Calculations on holes in Li5NbO5 in C2/c with HSE06 + SOC yield a Seebeck coefficient at 600 K (doping 1e+18 per cm³) of 827 μV/K, a Seebeck coefficient at 600 K (doping 1e+19 per cm³) of 628 μV/K, a Seebeck coefficient at 600 K (doping 1e+20 per cm³) of 430 μV/K and a Seebeck coefficient at 600 K (doping 1e+21 per cm³) of 233 μV/K.